DFT results

compound  symmetry  case  method  result
HgZn₂S₂Se  R3m, No. 160  Cl(S) (next to 4 Zn), substituted fraction x = 1/8  r²SCAN  lattice constant a 3.986 Å; lattice constant c 30.36 Å; mean distance from the doped site to its 4 nearest neighbours 2.636 Å; change in volume per atom 2.908 %
AgCu4  P4/nmm  (101) surface, 10.7 Å film  HSE12s  density of states within about 0.2 eV of the Fermi level 0.236 states/eV per atom
TeAsI  P2₁/m, No. 11  freestanding sheet, 2-layer slab  rVV10  electron affinity 4.6 eV
Ba₂AgO₃  Immm, No. 71  N(O) (next to 2 Ag), substituted fraction x = 1/15  r2SCAN+D3(BJ)  density of states within about 0.4 eV of the Fermi level 0.150 states/eV per atom